Computed values

harmonic transition-state theory on rev-vdW-DF2 gives the reaction SiH3CH3* → CH3* + SiH3* on Si-terminated tetragonal WSi2(112) precovered with 18.5 W per nm² (surface cell area 1.24 nm²) (remark: this method missed its lab check on clean surfaces' barriers; the layer is metastable; only an estimate, as no saddle converged; further bonds break past the saddle) a log10 of the reaction probability per incident gas molecule at 300 °C of 0.0.